[Ag(NH2OH)(H2O)3]+ in water, roughly seesaw, singlet, ligand bound by 1 amine N, protonated at O on N; ligand, in any protonation state: hydroxylamine
functional: B3LYP-D4/C-PCM with no outer waters
distance from the Ag center to the coordinated amine nitrogen: 2.227 Å
length of the shortest Ag–OH₂ bond: 2.311 Å
longest Ag–O(aqua) distance: 2.803 Å